Computed values

## amorphous indium zinc oxide with an atomic In:Zn ratio of 1:5, O atom (bonded to 4 Zn; 3.73 Å from the defect) at interstitial H (charge -1; as a hydroxyl; nearest metals Zn at 2.5 Å, Zn at 2.5 Å, Zn at 2.5 Å, Zn at 2.6 Å and Zn at 3.1 Å)
DFT (r2SCAN) results
remark: such values missed their lab check; a learned potential made the glass; it may ionize in a larger cell; metals trap two of the electrons, and in HSE06 such forms are almost never as stable as charge +1
C_Q(¹⁷O): 3.06 MHz
electric field gradient asymmetry parameter: 0.23